DFT results

1. HCOO/Mo(321) with 1.2 preadsorbed C6H5C2H5 per nm², 1.67 nm² cell, PhEt: ethylbenzene: r2SCAN+rVV10//rev-vdW-DF2 (remark: the same calculation in rev-vdW-DF2 missed its lab check on clean surfaces; the clean surface's cell may differ in width) change in adsorption energy from the clean surface (positive if weaker) 0.02 eV
2. Co(acac)3 adsorbed on Co/Si-terminated CoSi(100) precovered with 5.1 Cl per nm², 1.56 nm² cell, acac: acetylacetonate: r2SCAN+rVV10//rev-vdW-DF2 (remark: the same calculation in rev-vdW-DF2 missed its lab check on clean surfaces; the slab's lower magnetic state isn't used; it binds differently on the clean surface) change in adsorption energy from the clean surface (positive if weaker) 1.81 eV
3. SiH3CH3 on (CH3)3CN-precovered (2.4 nm⁻²) Si-terminated tetragonal MoSi2(112), in-plane cell area 1.65 nm²: RPBE//rev-vdW-DF2 (remark: the same calculation in rev-vdW-DF2 missed its lab check on clean surfaces; the clean surface's cell may differ in width) change in adsorption energy from the clean surface (positive if weaker) 0.06 eV
4. atomic C adsorbed on Si-terminated tetragonal WSi2(112) precovered with 4.8 Cl per nm², 1.24 nm² cell: r2SCAN+rVV10//rev-vdW-DF2 (remark: the same calculation in rev-vdW-DF2 missed its lab check on clean surfaces; the surface itself rearranges) change in adsorption energy from the clean surface (positive if weaker) 0.16 eV
5. Ir(MeCp)(chd) adsorbed on Ir(211) precovered with 5.5 H per nm², 1.82 nm² cell, chd: 1,3-cyclohexadiene: rev-vdW-DF2 (remark: this method missed its lab check on clean surfaces; an adsorbate's ring lies on the surface, and has nearly left its metal; an adsorbed state may be short-lived) change in adsorption energy from the clean surface (positive if weaker) 1.34 eV
6. AlCl3 adsorbed on Al-terminated θ-CuAl2(001) precovered with 2.2 hfac per nm², 1.83 nm² cell, hfac: hexafluoroacetylacetonate: RPBE//rev-vdW-DF2 (remark: the same calculation in rev-vdW-DF2 missed its lab check on clean surfaces; the layer rearranges into a lower form than its reference; the search may have missed a lower arrangement of the layer; the clean surface's cell may differ in width) change in adsorption energy from the clean surface (positive if weaker) 1.49 eV
7. AlI3 on Al3Sc(111) (Al/Sc termination) precovered by N,N′-dimethylacetamidinate at 2.5 per nm², 2.03 nm² cell, Me-amd: N,N'-dimethylacetamidinate: r2SCAN+rVV10//rev-vdW-DF2 (remark: the same calculation in rev-vdW-DF2 missed its lab check on clean surfaces; an adsorbed state may be short-lived; it may split as it lands; the clean surface's cell may differ in width) change in adsorption energy from the clean surface (positive if weaker) 0.42 eV
8. chd adsorbed on Ru(0001) precovered with 3.1 Me-amd per nm², 1.59 nm² cell, Me-amd: N,N'-dimethylacetamidinate, chd: 1,3-cyclohexadiene: optB88-vdW//rev-vdW-DF2 (remark: the same calculation in rev-vdW-DF2 missed its lab check on clean surfaces; the clean surface's cell may differ in width; it binds differently on the clean surface) change in adsorption energy from the clean surface (positive if weaker) 1.69 eV